r2SCAN meta-GGA gives Ge1 O6 Te1 Zn1 in P312 an electron mass m* in the basal (ab) plane of 0.28 m0 and an electron effective mass along [001] of 0.33 m0.

r2SCAN+U+rVV10 predicts that NaTlMoBr6 in P-31c has an electron mass m* in the basal (ab) plane of 26 m0 and an electron effective mass along [001] of 30 m0.

r2SCAN meta-GGA gives Ba1 K2 O7 Pu2 in I4/mmm an electron mass m* in the basal (ab) plane of 3.0 m0.

r2SCAN meta-GGA gives Al8 Be1 Mg3 O16 in P6₃mc an electron mass m* in the basal (ab) plane of 0.41 m0 and an electron effective mass along [001] of 0.42 m0.

r2SCAN meta-GGA gives Al1 O6 Pb1 Pu1 in P3̄1c an electron mass m* in the basal (ab) plane of 38 m0 and an electron effective mass along [001] of 9.3 m0.

r2SCAN+U predicts that WSi2O6 in C2/c has an electron effective mass along [001] of 7.8 m0 and an electron effective mass m_e* along the b direction of 15 m0.

r2SCAN+U gives Al1 Li5 Ni4 O10 in P1 an effective mass of electrons at an angle of 5° to [110] of 1.8 m0, an effective mass of electrons at an angle of 8° to [11̄1̄] of 6.4 m0 and an effective mass of electrons at an angle of 35° to [11̄0] of 13 m0.

r2SCAN+rVV10 gives Tl3TmSc2Se6 in C2/m an electron effective mass along the a axis of 0.81 m0, an electron effective mass m_e* along the b direction of 0.83 m0 and an effective mass of electrons along the ab-plane normal of 5.3 m0.

r2SCAN+rVV10 predicts that Al2SbP in P-4m2 has an electron mass m* in the basal (ab) plane of 0.33 m0 and an electron effective mass along [001] of 0.22 m0.

r2SCAN+rVV10 predicts that C₁₁H₁₆N₂O₃ in P1̄ has an effective mass of electrons at an angle of 10° to [101̄] of 5.8 m0 and an effective mass of electrons at an angle of 22° to [11̄0] of 14 m0.

r2SCAN+rVV10 gives C₁₀H₁₀O₂ in P1̄ a conduction-band effective mass at 18° from the normal to the (001) plane of 2.8 m0, a conduction-band effective mass 3° off the ac-plane normal of 7.3 m0 and a conduction-band effective mass at 12° from the a axis of 14 m0.

r2SCAN meta-GGA predicts that Eu1 Li1 P1 S4 in I4₁/acd has an electron mass m* in the basal (ab) plane of 1.5 m0 and an electron effective mass along [001] of 4.2 m0.

r2SCAN meta-GGA gives O9 Sb3 Y1 in P2₁/m an effective mass of electrons along the ab-plane normal of 0.38 m0, an electron effective mass along the a axis of 0.44 m0 and an electron effective mass m_e* along the b direction of 0.45 m0.

r2SCAN+U+rVV10 predicts that RbMnRhCl6 in P312 has an electron mass m* in the basal (ab) plane of 9.9 m0 and an electron effective mass along [001] of 7.9 m0.

r2SCAN+U predicts that CePO4 in P6222 has an electron mass m* in the basal (ab) plane of 37 m0.

r2SCAN+rVV10 predicts that C₁₀H₈CoN₂O₆V₂ in P1̄ has an effective electron mass at 19° to the a* axis of 5.3 m0 and an electron effective mass at 15° from the b axis of 17 m0.

r2SCAN+rVV10 gives C₁₄H₁₈Cl₂N₂O₂Pd in P2₁/c an electron effective mass m_e* along the b direction of 2.1 m0 and an electron effective mass along the a axis of 9.7 m0.

r2SCAN meta-GGA predicts that F5 O1 Rb3 Ti1 in I4mm has an electron mass m* in the basal (ab) plane of 14 m0.

r2SCAN+rVV10 gives Rb4HoTm3Se8 in R-3m an electron mass m* in the basal (ab) plane of 0.46 m0 and an electron effective mass along [001] of 0.67 m0.

r2SCAN+rVV10 predicts that Cd4 S1 Se2 Te1 in I4̄2m has an electron mass m* in the basal (ab) plane of 0.11 m0 and an electron effective mass along [001] of 0.11 m0.

r2SCAN meta-GGA gives La2 O7 Sb2 in P1 an electron effective mass at 5° from the b axis of 0.58 m0, a conduction-band effective mass at 5° from the a axis of 0.67 m0 and a conduction-band effective mass at 6° from the normal to the (001) plane of 1.0 m0.

r2SCAN+rVV10 gives In2 S2 Te2 Zn1 in C2 a conduction-band effective mass at 6° from the a axis of 0.17 m0, an electron effective mass m_e* along the b direction of 0.21 m0 and a conduction-band effective mass at 6° from the normal to the (001) plane of 0.23 m0.

r2SCAN meta-GGA predicts that Ca2 Na3 O6 Pa1 in C2/m has an effective mass of electrons at an angle of 7° to [101̄] of 20 m0, an electron effective mass m_e* along the b direction of 22 m0 and an effective mass of electrons at an angle of 8° to [101] of 35 m0.

r2SCAN meta-GGA predicts that TlPuGeO5 in P-1 has an effective mass of electrons at an angle of 4° to [011̄] of 11 m0 and an effective mass of electrons at an angle of 16° to [011] of 22 m0.